Relaxed structures from a DFT study of these cases:
- an N dangling bond (backed by three Ga) with added F near the interface of Al2O3 on GaN(0001)
- an N dangling bond (backed by three Ga) near the interface of Al2O3 on GaN(0001)

They can include metastable forms and reference structures, such as a clean host or a free molecule. Learned potentials proposed many of the starting structures, and made any amorphous part.

A periodic cell (Al52FGa75H3N75O79, charge -2), relaxed in r2SCAN:
285
Lattice="11.4785 0 0 -0.4415 11.47 0 -0.3313 -0.3754 23.6772" pbc="T T T"
N 2.509 4.008 0.097
N 7.829 5.429 0.073
N 0.769 10.096 0.053
N 0.319 1.692 0.223
N 8.746 2.444 0.162
N 10.963 4.796 0.177
N 4.699 6.266 0.222
N 6.929 8.496 0.157
N 3.868 9.358 0.21
N 1.658 7.067 0.28
N 10.007 7.825 0.28
N 9.116 10.891 0.275
N 6.492 0.142 0.438
Ga 5.173 1.417 0.651
Ga 2.137 2.186 0.703
Ga 7.343 3.683 0.687
Ga 8.213 0.701 0.84
Ga 10.455 3.008 0.794
Ga 4.298 4.449 0.772
Ga 1.22 5.249 0.839
Ga 9.536 5.995 0.789
Ga 6.541 6.71 0.779
Ga 0.296 8.361 0.822
Ga 5.664 9.845 0.811
Ga 2.52 10.63 0.751
Ga 10.91 11.337 0.788
Ga 3.449 7.59 0.856
Ga 8.642 9.091 0.852
N 5.128 1.46 2.71
N 2.082 2.199 2.687
N 7.369 3.703 2.708
N 4.284 4.484 2.738
N 2.516 10.617 2.727
N 10.93 11.365 2.749
N 8.293 0.685 2.821
N 10.485 2.974 2.755
N 1.213 5.259 2.779
N 9.587 6.006 2.762
N 6.509 6.758 2.753
N 3.404 7.555 2.791
N 0.324 8.322 2.772
N 8.696 9.08 2.801
N 5.617 9.799 2.802
Ga 6.481 0.169 3.277
Ga 3.404 0.934 3.354
Ga 0.326 1.687 3.359
Ga 8.707 2.464 3.381
Ga 5.614 3.2 3.353
Ga 2.529 3.963 3.373
Ga 10.917 4.747 3.392
Ga 7.818 5.473 3.362
Ga 4.74 6.266 3.365
Ga 1.642 7.044 3.406
Ga 10.025 7.797 3.379
Ga 6.934 8.547 3.405
Ga 3.849 9.351 3.385
Ga 0.769 10.106 3.395
Ga 9.153 10.872 3.395
N 6.495 0.168 5.298
N 3.394 0.923 5.326
N 0.326 1.68 5.331
N 5.623 3.218 5.325
N 2.52 3.971 5.341
N 7.828 5.501 5.33
N 4.737 6.279 5.331
N 10.04 7.794 5.346
N 3.839 9.345 5.347
N 8.72 2.461 5.353
N 10.922 4.74 5.357
N 1.64 7.033 5.361
N 6.951 8.568 5.364
N 0.76 10.092 5.352
N 9.166 10.861 5.361
Ga 8.258 0.663 5.943
Ga 5.172 1.426 5.934
Ga 4.297 4.488 5.937
Ga 5.619 9.866 5.941
Ga 2.081 2.186 5.981
Ga 10.486 2.95 5.981
Ga 7.387 3.724 5.964
Ga 1.202 5.249 5.99
Ga 9.588 6.013 5.968
Ga 6.512 6.782 5.955
Ga 3.411 7.557 5.957
Ga 0.318 8.311 5.987
Ga 8.724 9.077 5.977
Ga 2.518 10.616 5.977
Ga 10.925 11.371 5.99
N 8.274 0.656 7.918
N 5.158 1.436 7.898
N 2.077 2.186 7.949
N 7.395 3.727 7.925
N 4.298 4.499 7.887
N 9.586 6.008 7.927
N 6.524 6.801 7.909
N 3.409 7.56 7.912
N 0.326 8.299 7.949
N 8.746 9.076 7.936
N 5.615 9.872 7.906
N 2.51 10.614 7.932
N -0.094 -0.111 7.954
N 10.501 2.94 7.951
N 1.197 5.248 7.969
Ga 8.72 2.435 8.544
Ga 5.616 3.214 8.511
Ga 2.554 3.967 8.539
Ga 4.752 6.289 8.494
Ga 6.956 8.608 8.518
Ga 3.85 9.354 8.534
Ga 6.494 0.191 8.554
Ga 3.41 0.914 8.577
Ga 0.327 1.653 8.625
Ga 10.884 4.736 8.581
Ga 7.823 5.517 8.569
Ga 1.659 7.045 8.575
Ga 10.044 7.775 8.588
Ga 0.769 10.07 8.614
Ga 9.173 10.868 8.577
N 5.614 3.234 10.449
N 4.768 6.311 10.42
N 6.472 0.248 10.508
N 3.389 0.906 10.536
N 8.729 2.441 10.49
N 2.59 3.965 10.499
N 7.795 5.523 10.539
N 10.05 7.741 10.543
N 6.966 8.664 10.456
N 3.841 9.369 10.476
N 9.202 10.876 10.53
N 0.325 1.618 10.621
N 10.859 4.734 10.56
N 1.685 7.018 10.563
N 0.783 10.004 10.579
Ga 1.211 5.203 10.998
Ga 10.467 2.917 11.148
Ga 7.379 3.704 11.057
Ga 4.365 4.547 11.069
Ga 6.495 6.868 11.086
Ga 3.477 7.586 11.08
Ga 8.755 9.1 11.096
Ga 5.611 9.926 11.077
Ga 8.266 0.657 11.186
Ga 5.124 1.503 11.182
Ga 2.107 2.194 11.166
Ga 2.522 10.592 11.21
Ga 9.521 6.011 11.287
Ga 0.321 8.222 11.251
Ga -0.525 11.254 11.306
H 8.296 0.595 12.72
O 1.1 5.003 12.827
O 6.574 7.404 12.847
O 7.312 3.33 12.88
O 4.797 4.772 12.91
O 3.895 7.536 12.877
O 9.065 8.958 12.922
O 5.3 10.056 12.886
O 4.747 1.912 12.985
O 1.858 2.417 12.995
O 10.417 2.986 13.09
O 9.033 6.129 13.144
O 0.209 7.821 13.145
O -0.261 10.691 13.101
O 2.531 10.803 13.081
Al 8.136 7.672 13.68
Al 5.622 3.289 13.767
Al 0.56 3.551 13.781
Al 5.283 8.447 13.814
Al 8.744 2.9 13.894
Al 4.067 6.088 13.884
Al 0.849 6.362 13.925
Al 4.124 10.988 13.992
Al 10.559 9.178 14.084
Al 1.128 11.064 14.314
Al 2.937 2.333 14.43
O 2.457 6.186 14.702
O 8.698 1.332 14.757
O -0.253 5.237 14.849
Al 9.363 5.749 14.934
O 6.959 8.656 14.853
O 4.157 3.568 14.976
O 4.255 9.474 14.983
O 5.626 0.477 15.053
O 5.075 6.885 15.06
O 9.612 7.645 15.099
O 0.484 0.733 15.224
O 3.172 0.676 15.15
O 6.677 2.965 15.247
O 8.961 4.045 15.159
O 0.693 9.535 15.213
O 9.459 10.263 15.21
O 1.456 3.081 15.289
Al 10.198 0.515 15.39
Al 7.099 1.178 15.648
O 7.522 5.966 15.666
Al 7.985 9.652 15.939
Al 6.492 7.347 16.13
Al 7.457 4.241 16.288
Al 2.489 6.536 16.434
Al 4.598 0.853 16.544
Al 0.698 2.039 16.63
O 7.354 11.117 16.603
Al 4.327 3.971 16.701
Al -0.096 5.198 16.659
O 0.763 6.729 16.747
Al 4.096 9.21 16.677
O 10.366 1.577 16.789
O 2.664 8.229 16.806
O 9.754 5.85 16.933
Al 0.945 8.896 16.858
Al 9.565 7.617 17.072
O 7.936 8.293 17.085
O 6.245 1.423 17.28
O 3.878 2.364 17.279
O 3.174 5.206 17.336
O 5.333 8.082 17.34
O 5.905 4.524 17.352
O 10.715 8.904 17.425
O 0.211 3.683 17.453
O 4.031 10.783 17.494
O 8.531 3.838 17.738
Al 9.53 2.459 18.033
O 1.589 1.406 18.079
Al 7.237 0.321 18.154
O 1.543 9.801 18.412
Al 9.049 5.36 18.724
O 8.554 1.2 18.853
Al 3.32 2.32 18.967
O 9.634 7.2 18.995
Al 5.041 7.67 19.044
Al 1.591 -0.041 19.135
Al 10.288 9.39 19.094
Al 5.865 4.641 19.198
O -0.587 11.075 19.178
O 2.182 3.698 19.337
O 4.593 6.002 19.323
O 8.693 10.147 19.34
O 5.962 10.726 19.284
O 10.653 2.274 19.396
Al 0.359 3.561 19.351
O 10.746 5.019 19.361
Al 2.897 5.355 19.377
O 1.64 6.668 19.402
O 3.737 8.821 19.411
Al 4.139 10.649 19.409
O 3.422 0.603 19.585
Al 10.017 0.599 19.733
O 4.826 3.25 19.689
O 7.518 5.129 19.683
Al 1.927 8.471 19.653
Al -0.236 6.706 19.831
O 6.496 7.983 19.888
Al 7.169 9.562 19.868
O 0.085 8.523 20.042
O 1.578 -0.29 21.087
O 0.564 3.696 21.283
O 2.981 5.196 21.31
O 3.945 10.629 21.316
O 6.943 2.881 21.407
O 9.804 0.713 21.474
O 5.673 4.931 21.526
O 2.01 8.662 21.47
O 3.389 2.312 21.552
Al 5.214 3.085 21.602
O 9.137 3.815 21.586
Al 7.552 4.82 21.626
O 10.79 6.351 21.559
O 7.39 9.491 21.602
Al 3.143 0.467 21.68
O 8.013 6.745 21.733
O 4.787 7.671 21.733
O 10.017 9.295 21.745
F 7.559 0.426 21.821
Al 0.42 9.613 21.778
Al 8.397 2.038 21.935
Al 2.228 3.669 21.885
Al 6.646 7.912 21.881
Al 10.657 4.554 21.981
Al 3.641 9.031 22.039
Al 4.379 5.97 22.052
Al 9.556 7.537 22.116
Al 8.653 10.615 22.112
H -0.094 1.281 22.88
H 1.329 6.712 22.936
N 3.056 0.509 23.647
N 5.232 2.849 23.652

A periodic cell (Al52FGa75H3N75O79, charge +1, net moment 1 μB), relaxed in r2SCAN:
285
Lattice="11.4785 0 0 -0.4415 11.47 0 -0.3313 -0.3754 23.6772" pbc="T T T"
N 7.86 5.496 0.045
N 0.802 10.099 0.041
N 8.744 2.465 0.104
N 2.529 4.015 0.08
N 10.962 4.804 0.127
N 6.968 8.555 0.137
N 0.336 1.698 0.188
N 4.745 6.277 0.169
N 3.908 9.378 0.177
N 1.686 7.075 0.251
N 10.043 7.844 0.285
N 9.153 10.902 0.284
N 6.554 0.22 0.377
Ga 5.121 1.532 0.708
Ga 2.156 2.205 0.694
Ga 7.357 3.742 0.669
Ga 4.315 4.481 0.742
Ga 2.549 10.639 0.738
Ga 10.48 3.03 0.757
Ga 1.231 5.256 0.798
Ga 9.575 6.015 0.792
Ga 6.557 6.751 0.761
Ga 3.48 7.585 0.812
Ga 0.341 8.368 0.824
Ga 5.67 9.803 0.813
Ga 10.973 11.344 0.789
Ga 8.365 0.766 0.903
Ga 8.685 9.092 0.875
N 5.184 1.457 2.691
N 2.116 2.211 2.672
N 10.509 2.985 2.717
N 7.402 3.735 2.68
N 4.313 4.5 2.712
N 1.236 5.275 2.744
N 6.535 6.798 2.728
N 2.548 10.633 2.709
N 10.961 11.384 2.738
N 8.309 0.707 2.818
N 9.618 6.025 2.75
N 3.443 7.577 2.753
N 0.359 8.34 2.765
N 8.729 9.102 2.804
N 5.657 9.87 2.755
Ga 5.648 3.232 3.341
Ga 6.518 0.197 3.375
Ga 3.429 0.944 3.35
Ga 0.358 1.708 3.355
Ga 8.74 2.506 3.386
Ga 2.555 3.985 3.356
Ga 10.95 4.761 3.381
Ga 7.847 5.508 3.354
Ga 4.768 6.283 3.351
Ga 1.679 7.055 3.389
Ga 10.065 7.811 3.384
Ga 6.965 8.577 3.4
Ga 3.876 9.369 3.368
Ga 0.803 10.119 3.397
Ga 9.197 10.886 3.409
N 6.524 0.19 5.322
N 3.426 0.943 5.308
N 0.352 1.7 5.316
N 8.748 2.482 5.338
N 5.649 3.234 5.3
N 2.544 3.99 5.317
N 10.948 4.756 5.338
N 7.854 5.525 5.309
N 4.763 6.298 5.307
N 1.669 7.05 5.339
N 10.068 7.814 5.337
N 6.972 8.596 5.344
N 3.873 9.365 5.32
N 0.79 10.113 5.344
N 9.194 10.886 5.354
Ga 4.316 4.51 5.927
Ga 6.534 6.804 5.948
Ga 3.436 7.576 5.95
Ga -0.08 -0.075 5.997
Ga 8.295 0.691 5.965
Ga 5.188 1.457 5.95
Ga 2.106 2.21 5.977
Ga 10.517 2.973 5.985
Ga 7.411 3.75 5.958
Ga 1.229 5.269 5.987
Ga 9.615 6.032 5.965
Ga 0.348 8.329 5.987
Ga 8.751 9.097 5.977
Ga 5.639 9.877 5.96
Ga 2.548 10.636 5.977
N 8.301 0.673 7.914
N 5.18 1.454 7.894
N 2.102 2.204 7.935
N 10.528 2.955 7.943
N 7.421 3.744 7.903
N 4.318 4.516 7.868
N 9.614 6.025 7.914
N 6.548 6.818 7.89
N 3.431 7.578 7.896
N 0.353 8.316 7.939
N 8.772 9.093 7.923
N 5.638 9.885 7.904
N 2.539 10.632 7.923
N -0.065 -0.091 7.95
N 1.223 5.264 7.956
Ga 8.746 2.455 8.547
Ga 5.643 3.237 8.506
Ga 2.578 3.981 8.548
Ga 4.776 6.303 8.49
Ga 6.986 8.618 8.519
Ga 3.871 9.365 8.543
Ga 6.52 0.205 8.558
Ga 3.43 0.934 8.588
Ga 0.358 1.672 8.64
Ga 10.912 4.752 8.585
Ga 7.851 5.531 8.562
Ga 1.684 7.058 8.579
Ga 10.074 7.789 8.591
Ga 0.797 10.084 8.62
Ga 9.203 10.882 8.583
N 5.638 3.258 10.425
N 4.787 6.325 10.407
N 6.994 8.671 10.444
N 6.495 0.252 10.498
N 3.404 0.93 10.537
N 8.746 2.454 10.479
N 2.606 3.979 10.504
N 7.82 5.538 10.517
N 10.076 7.756 10.539
N 3.858 9.379 10.476
N 9.225 10.889 10.523
N 0.353 1.64 10.628
N 10.88 4.748 10.552
N 1.702 7.034 10.556
N 0.807 10.021 10.577
Ga 1.228 5.221 11.009
Ga 7.396 3.725 11.055
Ga 4.382 4.562 11.073
Ga 6.515 6.873 11.076
Ga 3.492 7.592 11.09
Ga 8.777 9.115 11.099
Ga 5.637 9.928 11.066
Ga 8.284 0.674 11.183
Ga 5.153 1.526 11.17
Ga 2.13 2.219 11.217
Ga 10.479 2.933 11.151
Ga 2.542 10.617 11.213
Ga 9.539 6.025 11.284
Ga 0.343 8.242 11.263
Ga -0.506 11.278 11.307
H 8.321 0.604 12.714
O 1.103 5.039 12.833
O 6.592 7.395 12.831
O 4.802 1.939 12.935
O 7.32 3.37 12.871
O 4.783 4.785 12.905
O 3.886 7.51 12.883
O 9.081 8.968 12.919
O 5.337 10.004 12.874
O 1.837 2.466 13.048
O 10.394 3.008 13.077
O 9.038 6.135 13.129
O -0.245 10.717 13.091
O 2.559 10.843 13.086
O 0.23 7.86 13.159
Al 5.605 3.312 13.744
Al 8.148 7.679 13.67
Al 0.503 3.605 13.797
Al 5.299 8.388 13.809
Al 8.726 2.903 13.888
Al 4.031 6.067 13.916
Al 0.84 6.386 13.942
Al 4.168 10.904 13.937
Al 10.573 9.21 14.078
Al 1.135 11.153 14.309
Al 2.832 2.413 14.54
O 8.65 1.331 14.746
O -0.288 5.232 14.818
O 2.431 6.203 14.754
O 6.967 8.629 14.849
Al 9.341 5.738 14.914
O 5.532 0.48 15.008
O 4.116 3.614 14.979
O 4.249 9.427 14.965
O 5.088 6.862 15.051
O 9.649 7.629 15.094
O 3.04 0.749 15.21
O 0.413 0.796 15.171
O 6.649 2.98 15.223
O 8.978 4.019 15.18
O 0.711 9.636 15.224
O 9.44 10.25 15.215
Al 10.14 0.507 15.371
O 1.352 3.158 15.363
Al 7.022 1.176 15.597
O 7.531 5.948 15.635
Al 7.958 9.647 15.945
Al 6.503 7.322 16.121
Al 7.46 4.229 16.282
Al 4.5 0.845 16.498
Al 2.418 6.501 16.503
Al 0.614 1.986 16.636
Al -0.158 5.07 16.627
O 7.248 11.099 16.559
Al 4.341 3.977 16.712
Al 4.068 9.166 16.656
O 10.319 1.447 16.843
O 2.585 8.226 16.835
O 9.728 5.828 16.95
O 0.739 6.512 16.878
Al 0.979 9.109 16.882
Al 9.62 7.612 17.021
O 7.967 8.272 17.078
O 6.14 1.441 17.212
O 3.805 2.379 17.251
O 5.325 8.06 17.334
O 5.918 4.539 17.351
O 3.218 5.217 17.402
O 10.768 8.909 17.419
O -0.018 3.564 17.509
O 3.973 10.76 17.456
O 8.496 3.828 17.765
Al 9.544 2.464 18.027
Al 7.135 0.363 18.087
O 1.512 1.41 18.112
O 1.554 9.868 18.468
Al 9.052 5.365 18.694
O 8.481 1.194 18.756
Al 3.262 2.328 18.93
O 9.689 7.222 18.991
Al 5.057 7.672 19.042
Al 10.278 9.328 19.093
Al 1.531 -0.009 19.204
Al 5.881 4.641 19.179
O 2.114 3.686 19.347
O 8.683 10.13 19.307
O 5.906 10.774 19.258
O -0.63 11.04 19.301
Al 0.293 3.479 19.388
Al 2.919 5.321 19.366
O 4.633 6.012 19.407
O 1.663 6.645 19.444
O 3.734 8.802 19.408
Al 4.078 10.651 19.356
O 10.55 2.205 19.502
O 10.696 4.968 19.458
O 3.386 0.625 19.589
O 4.765 3.299 19.646
Al 1.934 8.447 19.642
Al 9.851 0.506 19.668
O 7.524 5.199 19.698
Al -0.201 6.677 19.808
Al 7.13 9.646 19.829
O 6.492 8.059 19.91
O 0.105 8.514 20.059
O 1.569 -0.266 21.14
O 6.785 2.292 21.248
O 0.533 3.625 21.318
O 3.027 5.15 21.304
O 3.907 10.602 21.277
O 9.308 0.632 21.403
Al 5.227 2.979 21.515
O 5.781 4.807 21.536
O 2.019 8.633 21.473
O 3.41 2.299 21.564
O 8.992 3.877 21.592
Al 7.594 5.101 21.624
O 10.802 6.341 21.56
O 7.332 9.659 21.587
Al 3.162 0.469 21.656
O 8.03 6.887 21.723
O 4.826 7.653 21.741
O 10.048 9.277 21.753
Al 0.472 9.599 21.757
Al 8.359 2.154 21.877
Al 2.232 3.65 21.859
Al 10.621 4.545 21.913
Al 6.641 8.035 21.855
Al 4.458 5.915 21.977
Al 3.65 9.002 21.99
Al 9.625 7.536 22.129
Al 8.764 10.483 22.135
F 6.38 0.032 22.608
H -0.014 1.301 22.843
H 1.35 6.727 22.907
N 5.266 2.871 23.65
N 3.098 0.522 23.653

A periodic cell (Al52FGa75H3N75O79, charge +2), relaxed in r2SCAN:
285
Lattice="11.4785 0 0 -0.4415 11.47 0 -0.3313 -0.3754 23.6772" pbc="T T T"
N 7.858 5.497 0.049
N 0.8 10.099 0.042
N 8.74 2.468 0.105
N 2.526 4.015 0.075
N 10.958 4.806 0.122
N 6.967 8.556 0.139
N 0.332 1.699 0.187
N 4.744 6.277 0.17
N 1.684 7.076 0.25
N 3.906 9.378 0.175
N 10.04 7.845 0.288
N 9.15 10.904 0.284
N 6.552 0.221 0.376
Ga 5.116 1.533 0.704
Ga 2.152 2.207 0.687
Ga 7.352 3.744 0.667
Ga 4.309 4.483 0.737
Ga 2.546 10.639 0.733
Ga 10.478 3.033 0.752
Ga 1.227 5.257 0.79
Ga 9.573 6.018 0.789
Ga 6.553 6.753 0.759
Ga 3.477 7.587 0.807
Ga 0.338 8.369 0.821
Ga 5.666 9.803 0.81
Ga 10.971 11.345 0.786
Ga 8.363 0.768 0.902
Ga 8.682 9.096 0.873
N 5.183 1.455 2.69
N 2.115 2.21 2.669
N 10.508 2.985 2.716
N 7.402 3.735 2.681
N 4.311 4.499 2.709
N 1.235 5.274 2.74
N 9.618 6.025 2.75
N 6.534 6.798 2.728
N 2.546 10.631 2.708
N 10.961 11.383 2.737
N 8.308 0.707 2.819
N 3.442 7.576 2.751
N 0.358 8.339 2.764
N 8.729 9.102 2.805
N 5.656 9.869 2.754
Ga 3.428 0.941 3.347
Ga 5.648 3.23 3.338
Ga 4.768 6.281 3.349
Ga 6.518 0.196 3.374
Ga 0.357 1.706 3.353
Ga 8.741 2.505 3.385
Ga 2.554 3.982 3.353
Ga 10.95 4.759 3.379
Ga 7.848 5.507 3.353
Ga 1.678 7.053 3.387
Ga 10.065 7.809 3.382
Ga 6.966 8.576 3.398
Ga 3.876 9.367 3.366
Ga 0.802 10.118 3.395
Ga 9.197 10.885 3.408
N 6.524 0.189 5.321
N 3.425 0.942 5.306
N 0.351 1.7 5.316
N 8.748 2.482 5.337
N 5.648 3.233 5.298
N 2.543 3.989 5.315
N 10.948 4.756 5.337
N 7.854 5.524 5.308
N 4.763 6.297 5.305
N 1.668 7.049 5.338
N 10.067 7.814 5.336
N 6.972 8.596 5.342
N 3.872 9.364 5.319
N 0.789 10.112 5.343
N 9.194 10.886 5.354
Ga 5.186 1.457 5.949
Ga 4.314 4.51 5.926
Ga 6.532 6.804 5.947
Ga 3.434 7.575 5.949
Ga -0.081 -0.074 5.998
Ga 8.294 0.691 5.964
Ga 2.104 2.211 5.977
Ga 10.516 2.974 5.986
Ga 7.41 3.75 5.957
Ga 1.227 5.269 5.988
Ga 9.614 6.032 5.966
Ga 0.346 8.329 5.988
Ga 8.749 9.098 5.977
Ga 5.637 9.878 5.96
Ga 2.546 10.636 5.977
N 8.303 0.67 7.913
N 5.182 1.451 7.891
N 2.103 2.202 7.934
N 10.53 2.953 7.943
N 7.424 3.741 7.9
N 4.319 4.513 7.866
N 9.616 6.022 7.913
N 6.549 6.815 7.888
N 3.433 7.575 7.894
N 0.354 8.314 7.939
N 8.774 9.091 7.923
N 5.639 9.882 7.903
N 2.539 10.63 7.921
N -0.063 -0.093 7.95
N 1.224 5.261 7.955
Ga 8.749 2.452 8.549
Ga 5.645 3.234 8.506
Ga 4.779 6.3 8.492
Ga 6.988 8.614 8.521
Ga 3.872 9.361 8.544
Ga 6.522 0.202 8.557
Ga 3.432 0.93 8.59
Ga 0.36 1.668 8.644
Ga 2.581 3.978 8.551
Ga 10.915 4.748 8.589
Ga 7.854 5.528 8.565
Ga 1.686 7.055 8.582
Ga 10.076 7.785 8.596
Ga 0.799 10.081 8.624
Ga 9.206 10.878 8.585
N 5.641 3.256 10.422
N 4.79 6.322 10.406
N 6.996 8.669 10.444
N 6.499 0.25 10.495
N 3.406 0.927 10.535
N 8.75 2.45 10.478
N 2.609 3.977 10.503
N 7.822 5.535 10.517
N 10.078 7.752 10.54
N 3.86 9.376 10.474
N 9.231 10.885 10.524
N 0.356 1.637 10.628
N 10.882 4.746 10.552
N 1.704 7.032 10.554
N 0.81 10.017 10.578
Ga 1.229 5.22 11.015
Ga 7.398 3.724 11.057
Ga 4.383 4.559 11.078
Ga 6.516 6.873 11.084
Ga 3.492 7.591 11.095
Ga 8.777 9.114 11.107
Ga 5.637 9.928 11.072
Ga 8.285 0.674 11.185
Ga 5.154 1.525 11.171
Ga 2.132 2.218 11.223
Ga 10.481 2.932 11.159
Ga 2.542 10.616 11.22
Ga 9.54 6.024 11.294
Ga 0.343 8.24 11.273
Ga -0.504 11.278 11.317
H 8.332 0.582 12.715
O 1.105 5.039 12.835
O 6.596 7.398 12.832
O 4.802 1.938 12.931
O 7.322 3.361 12.867
O 4.792 4.785 12.902
O 3.893 7.51 12.882
O 9.085 8.965 12.921
O 5.335 10.009 12.874
O 1.838 2.465 13.047
O 10.396 3.008 13.078
O 9.04 6.132 13.13
O -0.243 10.717 13.094
O 2.557 10.837 13.084
O 0.232 7.856 13.159
Al 5.607 3.308 13.747
Al 8.151 7.678 13.68
Al 0.504 3.608 13.802
Al 5.303 8.394 13.815
Al 8.726 2.905 13.894
Al 4.04 6.067 13.916
Al 0.846 6.386 13.949
Al 4.163 10.91 13.943
Al 10.575 9.207 14.089
Al 1.137 11.147 14.319
Al 2.834 2.408 14.541
O 8.654 1.327 14.739
O -0.282 5.227 14.82
O 2.441 6.199 14.751
O 6.969 8.633 14.85
Al 9.347 5.737 14.919
O 5.538 0.485 15.006
O 4.119 3.61 14.974
O 4.253 9.432 14.966
O 5.092 6.866 15.052
O 9.649 7.63 15.093
O 3.05 0.739 15.2
O 0.42 0.789 15.186
O 6.658 2.981 15.219
O 8.979 4.021 15.182
O 0.709 9.622 15.222
O 9.442 10.253 15.217
Al 10.145 0.51 15.377
O 1.358 3.153 15.361
Al 7.028 1.177 15.598
O 7.536 5.954 15.634
Al 7.958 9.651 15.947
Al 6.506 7.326 16.125
Al 7.459 4.233 16.279
Al 4.506 0.848 16.498
Al 2.429 6.509 16.497
Al 0.615 1.998 16.642
Al -0.146 5.088 16.631
O 7.251 11.104 16.561
Al 4.335 3.977 16.708
Al 4.075 9.173 16.657
O 10.317 1.475 16.837
O 0.74 6.549 16.846
O 2.598 8.229 16.837
Al 0.976 9.083 16.88
O 9.736 5.83 16.951
Al 9.616 7.614 17.025
O 7.966 8.276 17.08
O 6.142 1.447 17.211
O 3.801 2.378 17.245
O 5.913 4.543 17.342
O 5.328 8.065 17.336
O 3.208 5.214 17.401
O 10.762 8.911 17.42
O 0.012 3.587 17.513
O 3.978 10.765 17.46
O 8.492 3.835 17.765
Al 9.526 2.464 18.032
Al 7.129 0.364 18.088
O 1.516 1.418 18.119
O 1.549 9.862 18.465
Al 9.051 5.368 18.696
O 8.476 1.193 18.76
Al 3.249 2.324 18.921
O 9.685 7.219 18.994
Al 5.056 7.674 19.043
Al 10.28 9.337 19.09
Al 1.532 -0.012 19.199
Al 5.876 4.643 19.166
O 8.686 10.133 19.318
O 5.906 10.774 19.261
O -0.63 11.048 19.295
Al 0.292 3.481 19.386
O 2.116 3.686 19.363
Al 2.914 5.325 19.364
O 4.629 6.013 19.406
O 1.653 6.646 19.436
O 3.733 8.803 19.416
Al 4.079 10.651 19.357
O 10.544 2.211 19.496
O 10.689 4.967 19.473
O 3.384 0.624 19.592
O 4.765 3.298 19.64
Al 1.931 8.448 19.64
Al 9.851 0.51 19.67
O 7.516 5.2 19.696
Al -0.208 6.681 19.814
Al 7.13 9.647 19.83
O 6.491 8.059 19.913
O 0.1 8.519 20.063
O 1.567 -0.269 21.14
O 6.776 2.281 21.255
O 0.527 3.619 21.321
O 3.021 5.157 21.305
O 3.908 10.604 21.28
O 9.309 0.636 21.406
Al 5.22 2.98 21.497
O 5.777 4.803 21.542
O 2.016 8.629 21.474
Al 3.16 0.47 21.647
O 3.412 2.299 21.567
O 8.983 3.877 21.593
Al 7.588 5.103 21.614
O 10.801 6.346 21.566
O 7.329 9.66 21.59
O 8.026 6.886 21.727
O 4.826 7.652 21.745
Al 2.229 3.65 21.844
Al 6.638 8.036 21.849
O 10.046 9.279 21.762
Al 0.469 9.597 21.752
Al 8.356 2.155 21.874
Al 10.615 4.547 21.899
Al 4.457 5.915 21.972
Al 3.648 9.002 21.981
Al 9.621 7.538 22.128
Al 8.762 10.484 22.131
F 6.38 0.03 22.611
H -0.019 1.303 22.841
H 1.348 6.729 22.906
N 3.095 0.521 23.652
N 5.264 2.87 23.654
